First-principles data

hybrid DFT (HSE06) predicts that chromium-doped HfO2 in the polar Pca2_1 phase, Cr on 6.25% of cation sites with compensating V_O on 1.56% of O sites (stress-free, one quasi-random Hf30Cr2O63 cell, single domain, axis 1 the long one and 3 along the polarization as counted from fluorite) (remark: not checked against measurements) has a 33 component of the piezoelectric stress tensor e of -1.40 C/m², a 31 component of the piezoelectric stress tensor e of -1.64 C/m², a 32 component of the piezoelectric stress tensor e of -1.23 C/m², a 15 component of the piezoelectric stress tensor e of -0.33 C/m² and a 24 component of the piezoelectric stress tensor e of 0.44 C/m².

RPBE//rev-vdW-DF2 predicts that the reaction of adsorbed H2 with adsorbed O to give adsorbed OH and adsorbed H on the Si-terminated (112) surface of tetragonal MoSi2 (remark: the surface itself rearranges) has an activation energy relative to the separately adsorbed reactants of 0.84 eV.

rev-vdW-DF2//r2SCAN+rVV10 gives the etch step NF3(g) → F (on 1 Ti) + NF2 (on 1 Ti), where the NF2 is held only through its F, with no bond from its N to the surface (NF3 breaking its N-F bond) on clean TiO2-terminated (001) surface of tetragonal SrTiO3 (1.21 nm² cell) (remark: not checked against measurements; a far lower form of the product probably exists) an energy change from the separated reactants to the product of -1.08 eV.

r2SCAN with semicore states predicts that a Zn atom (bonded to 4 O at 1.89 to 2.07 Å) in InGaZnO4 with an amorphous structure (defect-free, quenched sample 3) (remark: such values missed their lab check; a learned potential made the glass) has a ⁶⁷Zn quadrupolar coupling constant C_Q of -25.1 MHz.

r2SCAN+rVV10 predicts that a surface Ni atom (bonded to 6 Al and 4 Ni, and to In of the adsorbate; 0.2 Å below the adsorbate-free surface's top heavy atom) beside intact adsorbed InCl3 on bare (110) face of NiAl (coverage 1.08 per nm²) has a smallest bonded Ni–Al distance of 2.37 Å, a longest Ni–Al bond length of 2.55 Å, a length of the shortest nickel–nickel bond of 2.73 Å, a maximum bond distance r_max(Ni–Ni) of 2.97 Å and a bond length between surface Ni and adsorbate In of 2.45 Å.

a collision-limit estimate on ωB97M-V//PBE0-D3(BJ) predicts that the gas-phase reaction Si(GeH3)(OMe)3 → Si(OMe)3 + GeH3 (remark: not checked against measurements) has a log10 of an upper bound on the high-pressure rate constant in s⁻¹ at 200 °C of -17.5, a log10 of an upper bound on the high-pressure rate constant in s⁻¹ at 300 °C of -11.3 and a log10 of an upper bound on the high-pressure rate constant in s⁻¹ at 400 °C of -6.9.

B2GP-PLYP-D3(BJ)//ωB97X-D3(BJ) gives the gas-phase dissociative ionization e⁻ + GeH2Me2 → GeH2Me⁺ + CH3 + 2 e⁻ (remark: not checked against measurements) a 0 K thermochemical threshold energy of 10.58 eV.

rev-vdW-DF2 gives free-standing 2H-WSe2 monolayer with an adsorbed Hf atom (remark: the same atoms are lower as another defect; not checked against measurements) a binding energy of the free neutral atom to the sheet (positive if bound) of 1.63 eV.

transition-state theory on RPBE//r2SCAN+rVV10 predicts that the reaction SiH2Cl2(g) → SiH2Cl* + Cl* (dissociative adsorption) at two bonded surface atoms (bare Ge and bare Ge) on otherwise H-covered Ge(110) (1.36 nm² cell) (remark: r2SCAN+rVV10 missed its lab check on barriers) has a decadic logarithm of the rate per available site in 1/s, from the gas phase over the barrier, at 1 Torr and 300 °C of -7.1, a decadic logarithm of the rate per available site in 1/s, from the gas phase over the barrier, at 1 Torr and 400 °C of -5.9 and a decadic logarithm of the rate per available site in 1/s, from the gas phase over the barrier, at 1 Torr and 500 °C of -5.0.

HISS gives missing O atom near the interface of amorphous HfO2 with amorphous InGa3Zn2O8 (6.3 Å into the amorphous InGa3Zn2O8 from interface 1, at a site bonded to 2 Ga + 1 In, Fermi level at the VBM of amorphous InGa3Zn2O8, against O2 molecules) (remark: one site in one model; a nearby site is lower; a lower state of another sort isn't counted; a lower structure may be missing; not checked against measurements) a formation energy of the defect with charge q = +2 of -1.16 eV.

r2SCAN ΔSCF gives Al incorporated on the Sc sublattice in bixbyite scandia (charge 0, on the Sc site with 6 O at 2.12 Å, atom: O with 1 Al at 1.97 Å and 3 Sc at 2.10 to 2.16 Å, 2.0 Å from the defect) (remark: such values missed their lab check) a change in oxygen 1s binding energy from its perfect-crystal value of -0.02 eV, an O 1s BE shift due to initial-state effects, relative to the perfect lattice of -0.15 eV and a final-state relaxation contribution to the O 1s BE shift from the perfect-lattice value of 0.13 eV.

r2SCAN+rVV10 gives Sc-substituted Pbca ZrO2 (antipolar orthorhombic), Sc/(all cations) = 12.5%, compensating O vacancy site fraction = 3.12% (stress-free, one quasi-random Zr28Sc4O62 cell) (remark: not checked against measurements) a computed energy band gap (counting any defect levels) of 4.11 eV.

DFT (r2SCAN) gives an In vacancy with added 2 H near the interface of amorphous Al2O3 on amorphous In3GaZn2O8 (2.3 Å into the amorphous In3GaZn2O8 from interface 1) (remark: one site in one model; not checked against measurements) an E_b (positive = bound) vs. 2 isolated interstitial H atoms 5.3 Å into a-In3GaZn2O8, E_F at midgap of a-In3GaZn2O8 of 0.58 eV.

one-shot HSE06 on r2SCAN+rVV10 orbitals and geometries predicts that a T-phase (P42/nmc) Hf0.5Zr0.5O2 (101) film with 3 layers of metal ions and vacuum on both sides (indexed on a 3.6 × 3.6 × 5.2 Å cell, Hf and Zr in alternate planes, with 4 H2O taken up on each face per 45 Å² cell) (remark: the same calculation in r2SCAN+rVV10 missed its lab check; it may have no barrier to the lower form; only metastable) has a surface formation energy (mean of both faces, relative to the crystal and free H2O at 0 K) of -0.19 J/m^2 and a [E(slab + n H2O) − E(bare slab) − n E(H2O)]/n of -0.956 eV.

ωB97M-V/SMD//B3LYP-D4 gives the aqueous cleavage of the Si-N bond of Si(OH)3-NHSi(CH3)3 (a cluster model of SiCN) by water (3 further explicit waters, in pure water, associative path) (remark: this method missed its lab check; the change with temperature is unreliable; ωB97M-V's Si-N barriers are far below those from measured etch rates) a ΔG‡ at 80 °C (maximum rise in G from the reactants or any prior minimum) of 93.1 kJ mol⁻¹, a per-bond log10 TST rate (rate in s⁻¹) in water alone at T = 80 °C of -0.9, a ΔG‡ at 160 °C (maximum rise in G from the reactants or any prior minimum) of 109.3 kJ mol⁻¹ and a per-bond log10 TST rate (rate in s⁻¹) in water alone at T = 160 °C of -0.2.

RPBE//r2SCAN+rVV10 gives a full inhibitor layer of 3-hexyne (bound by hexyne → C6H9* + ½ H2) on clean molybdenum (110) surface (1.54 nm² cell, 3.3 molecules per nm²) (remark: r2SCAN+rVV10 missed its lab check on layers' densities and losses) a mean reaction energy, ΔE_rxn, per molecule of -1.20 eV and a reaction energy for returning the most weakly bound molecule to the layer of 0.04 eV.